Calculated properties

We ran AM05 on In substituting for Nb in Sr2NbO4 (I4/mmm) (1 in 5) (remark: doubtful: it includes the strain energy of another functional's geometry) and found that its substitution energy E_sub is 2.3 eV.

As measured, undoped Y3Sc2Al3O12 (garnet, Ia-3d) has a band gap of 6.0 eV (298 K). We ran r²SCAN on the Sc_Y^0 defect in YSAG (Y3Sc2Al3O12) (cell size N_atoms = 80) and found that its theoretical maximum gap around the Fermi energy is 4.608 eV and its theoretical electronic gap between occupied and empty levels is 4.608 eV.

We ran HSE on Y2Sc6O (Fm-3m) and found that its electronic DOS in a window of about ±0.4 eV centered on the Fermi energy is 1.185 states/eV per atom.

We ran GGA-PBEsol on a neutral Si-on-Ge antisite (site 8 of 9) in Ge9Si5 (Cm) (42-atom cell, Si-rich) and found that its formation energy is 0.0 eV.

When Al2B2PSbAs2 (P1) is calculated with r²SCAN, the volume is 19 Å³/atom.

We ran vdW-DF3-opt1 on LiZnPO4(100) surface (I-4) (7.1 Å thick layer) and found that its electron affinity is 4.0 eV.

We ran PET-OMAD-S (machine-learned potential) on the In_Pd defect in BaPdGa6 (P4/mmm) (1 of 4 replaced) and found that its substitution energy E_sub is 1.7 eV.

When Hf6PdIn2 (P-62m) is calculated with GGA-PBEsol, the electronic DOS in a window of about ±0.4 eV centered on the Fermi energy is 0.955 states/eV per atom.

We ran GGA-PBEsol on Ir3Si2(11-20) surface (P-3m1) (4.0 Å thick layer) and found that its theoretical energy gap is 0.0 eV.

We ran rVV10 on the V_Cl^0 defect in Zr2Br5Cl (Amm2) (32-atom simulation cell, with respect to the elemental phases) and found that its formation energy is 4.3 eV.

We ran GGA-PBEsol on Y2Zn6Ge3 (P-62m) and found that its bulk elastic modulus is 90 GPa.

We ran MGGAC on BaAgZn2(11-20) surface (R3m) (11.2 Å thick layer) and found that its electronic DOS in a window of about ±0.2 eV centered on the Fermi energy is 0.670 states/eV per atom.

When the P_Se defect (site 5 of 8) in ZrSn4S2Se8 (P3m1) (1 of 24 replaced) is calculated with r2SCAN50, the theoretical maximum gap around the Fermi energy is 2.741 eV, the theoretical electronic gap between occupied and empty levels is 2.741 eV, the total spin magnetic moment of the cell is 1 μ_B and the maximum local spin moment is 0.511 μ_B.

We ran HSE on Bi substituting for Sn (4-fold site) in Sn2GeSi3N8 (R3m) (1 in 4) (remark: doubtful: the moment doesn't fit the electron count, so bands are partly filled on this k-mesh) and found that its theoretical maximum gap around the Fermi energy is 0.405 eV, its theoretical electronic gap between occupied and empty levels is 0.000 eV, its total spin magnetic moment of the cell is 0.750 μ_B and its maximum local spin moment is 0.243 μ_B.

When a (311) film of YbAl3 (about 8 Å thick) is calculated with DFT-LDA, the electronic DOS in a window of about ±0.2 eV centered on the Fermi energy is 0.494 states/eV per atom.

We ran HSE on Mg2AsP7 (P1) and found that its average distance from As to its 2 nearest neighbors is 2.292 angstrom.

We ran PET-OMat-S (machine-learned potential) on B10N8AsP (C222) and found that its bulk elastic modulus is 285 GPa.

We ran r²SCAN on the W_Zr^0 defect in Zr2Ta3WC6 (P-3m1) (cell size N_atoms = 36) and found that its mean outward relaxation of the nearest neighbours around the defect is -0.040 angstrom.

We ran MS2 on the O_i^0 defect in In5AlP5As (Cm) (36-atom simulation cell, with respect to the elemental phases) (remark: doubtful: it includes the strain energy of another functional's geometry) and found that its formation energy is -2.5 eV.

Experiment gives bulk CoPS (pyrite-type derivative, tetragonal) a band gap of 0.4 eV (298 K). When CoPS(010) surface (Pmn21) (17.5 Å thick layer) is calculated with DFT-LDA, the theoretical energy gap is 0.0 eV.

When LuBiO3 (R3c) is calculated with HISS, the theoretical direct band gap is 5.163 eV.

When the Ag_i^0 defect in Ag4Al3 (R3m) (cell size N_atoms = 28) is calculated with HSE (remark: doubtful), the electronic DOS in a window of about ±0.4 eV centered on the Fermi energy is 0.213 states/eV per atom.

We ran DFT-LDA on As substituting for S (site 2 of 3) in Ag2CdGeS4 (Pmn21) (1 in 16) (remark: doubtful: the moment doesn't fit the electron count, so bands are partly filled on this k-mesh) and found that its total spin magnetic moment of the cell is 0.779 μ_B and its maximum local spin moment is 0.384 μ_B.

When the V_Si^0 defect (site 2 of 8) in SnGe2Si4 (R3m) (42-atom simulation cell, with respect to the elemental phases) is calculated with TM (remark: doubtful: it includes the strain energy of another functional's geometry), the formation energy is 1.2 eV.